Compound, Space group, Method, Result
W5MnB18, #156, LDA, mass density 9.29 g cm⁻³; formation energy ΔEcp relative to the most competing phases 65 meV atom⁻¹; density of states at the Fermi energy 0.20 per eV per atom
CaTl2Bi, #123, r²SCAN+rVV10, mass density 9.33 g cm⁻³; formation energy ΔEcp relative to the most competing phases 25 meV atom⁻¹; cohesion energy 2.81 eV atom⁻¹; density of states at the Fermi energy 0.30 per eV per atom